First-principles data

Q: What does r²SCAN+rVV10 give for B at an interstitial site (B_i) in indium(III) antimonide?
A: The distance from the B atom to its nearest neighbour, In (charge +1) is 2.24 Å.